HfZr3Co4Ni4In4 (No. 215); DFT (LDA) (remark: doubtful); formation energy: -0.38 eV/atom
ZrTi5C6 (No. 12); PET-MAD-S 1.6 (machine-learned potential); formation energy: -1.01 eV/atom
Pd2S3 (No. 59), 2D sheet, 1-layer slab; rVV10; formation energy: -0.25 eV/atom
GeGaSbSe (No. 156), 2D sheet, 1-layer slab; PET-OMAD-S+D3(BJ) (machine-learned potential); formation energy: -0.06 eV/atom